First-principles data

When Sc substituting for Hf in HfPd6Al (P4/mmm) (1 in 4) is calculated with hybrid DFT (HSE06), the density of states within about 0.4 eV of the Fermi energy is 0.356 states/eV per atom.